DFT results

Formula; Symmetry; Method; Remark; Energy of mixing from TaMoCo5Al and NbMoCo5Al in the Amm2 structure [meV/atom]
orthorhombic TaNbMo2Co10Al2; Imm2; LDA; doubtful: it includes the strain energy of another functional's geometry; 0.016